Computed values

Mg2Hf2Pt3 (R-3m), (10-11) surface, 11.7 Å film by MACE-MPA-0 (machine-learned potential) -> surface energy γ 1.52 J m-2
In$_3$GaPAs$_3$ (Cm), (010) surface, 6.3 Å slab by PET-OMat-S (machine-learned potential) -> surface energy γ 0.51 J m-2
Ta3Si (I-4), (110) surface, 14.4 Å film by optB88-vdW (remark: doubtful: it includes the strain energy of another functional's geometry) -> surface energy γ 2.51 J m-2
Cs$_2$TeI$_4$ (I4/mmm), (101) surface, 12.9 Å slab by WC (remark: doubtful: it includes the strain energy of another functional's geometry) -> surface energy γ 0.07 J m-2
K$_3$Na$_2$I$_5$ (Immm), (010) surface, 3.4 Å slab by DFT-HSE06 -> surface energy γ 0.10 J m-2
CoCuSn$_4$ (P4/mmm), (101) surface, 14.4 Å slab by DFT-r2SCAN (remark: doubtful: the cells may be in different spin or electronic states, so their differences needn't come from the stated change) -> surface energy γ 0.61 J m-2
Sc$_5$ZrAu$_4$ (P4/mmm), (110) surface, 7.0 Å slab by PET-OMat-S (machine-learned potential) -> surface energy γ 1.08 J m-2
GeSiO$_4$ (P-42$_1$m), (001) surface, 5.6 Å slab by MACE-MPA-0 (machine-learned potential) -> surface energy γ 0.73 J m-2
Ge$_2$Bi$_2$Se$_5$ (Cm), (010) surface, 8.6 Å slab by DFT-PBEsol -> surface energy γ 0.27 J m-2
Cd$_2$ZnTe$_3$ (C2), (100) surface, 13.5 Å slab by DFT-r2SCAN -> surface energy γ 0.28 J m-2
Pb$_6$Se$_5$ (C2/m), (010) surface, 6.3 Å slab by DFT-PBEsol -> surface energy γ 0.54 J m-2
BaLaNO (Pca2$_1$), (100) surface, 11.1 Å slab by r²SCAN+D3(BJ) -> surface energy γ 0.77 J m-2